Simulation summary

| Crystal | Space group | Case | Theory | Remark | Result |
|---|---|---|---|---|---|
| Pb$_{2}$CdO$_{2}$Cl$_{2}$ | C2/m, monoclinic | - | optB88-vdW | - | calculated lowest direct bandgap 2.493 eV |
| MgZn$_{7}$Se$_{2}$Te$_{6}$ | Cm, monoclinic | boron-on-zinc substitution (site 6 of 7), 1 in 14 | r2SCAN | - | calculated largest gap near E$_{F}$ 1.323 eV; calculated electronic gap between occupied and empty levels 0.000 eV |
| VSnS$_{4}$ | P2$_{1}$/c, monoclinic | (001) slab, 9.3 Å film | HSE06 | doubtful | electron work function 4.77 eV |
| TaZn$_{2}$ | P6$_{3}$/mmc, hexagonal | lithium-on-zinc substitution (6-fold site), 1 in 24 | MACE-MPA-0 (machine-learned potential) | - | ΔE$_{sub}$ 0.59 eV |
| BaN$_{3}$Br | P2$_{1}$/m, monoclinic | - | MACE-MPA-0 (machine-learned potential) | - | isotropic shear modulus μ (Hill approximation) 19.91 GPa; Young's modulus (Voigt–Reuss–Hill average) 51.07 GPa; maximum zone-centre vibrational frequency of the computational cell 2198 cm⁻¹; polycrystalline Poisson's ratio ν (Hill average) 0.283; longitudinal sound speed in the polycrystalline material 4.055 km s⁻¹; polycrystalline transverse sound velocity 2.232 km s⁻¹ |
| Cs$_{2}$SnHg$_{2}$Te$_{4}$ | C2/m, monoclinic | (010) slab, 7.0 Å film | HSE06 | - | mean nearest-neighbour distance 2.992 angstrom; film thickness (nucleus to nucleus) 8.055 angstrom; minimum nearest-neighbour distance 2.692 angstrom |
| Mg$_{2}$ZnS$_{2}$Se | Cmc2$_{1}$, orthorhombic | - | PET-MAD-S 1.6 (machine-learned potential) | - | atomic volume 22.8 Å³/atom |
| VAu8 | I4/mmm | (110) surface, 12.3 Å film | r2SCAN | not the ground state | electron work function 4.86 eV |